* In3Ga2P3As2 in Cm: DFT (PBEsol) enthalpy of formation -0.25 eV atom⁻¹
* tin lead fluoride SnPb3F8 in Pm-3m, no. 221: PET-MAD-S 1.6 (machine-learned potential) enthalpy of formation -2.52 eV atom⁻¹